| formula | space group | system | functional | remark | isotropic ⁷³Ge hyperfine coupling a [MHz] | axial ⁷³Ge hyperfine coupling b (A∥ = a + 2b) [MHz] |
|---|---|---|---|---|---|---|
| diamond-cubic Ge | - | substitutional gallium dopant complexed with a germanium vacancy (Ga_Ge–Va_Ge), at the measured lattice, charge -2, spin 1/2, about Cs symmetry, nucleus: Ge with 4 Ge at 2.45 to 2.48 Å, 4.29 Å from the atom with the most spin, mean of 2 alike | HSE06 | probably depends on the cell's size; sensitive to the k-mesh; the isotropic part lacks core polarization | -4.41 | -1.25 |
| quartz-type GeO2 | - | substitutional aluminum impurity at the germanium site complexed with a substitutional silicon impurity at the germanium site (Al_Ge–Si_Ge), charge 0, spin 1/2, about C1 symmetry, nucleus: Ge with 4 O at 1.73 to 1.75 Å, 3.72 Å from the atom with the most spin | HSE06 | HSE06, which gave the structure, may spread the hole too far; the isotropic part lacks core polarization | 0.70 | -0.05 |
| zinc-blende SiGe | F-43m | Sn on Ge's site next to interstitial H, an ordered alloy, charge 0, spin 1/2, about C3v symmetry, nucleus: Ge with 4 Si at 2.40 Å, 4.04 Å from the atom with the most spin, mean of 3 alike | DD-PBE0 on HSE06 geometries | this charge is never the stable one; sensitive to the k-mesh; rough, as it's sensitive to the k-mesh; the isotropic part lacks core polarization | -2.69 | -1.44 |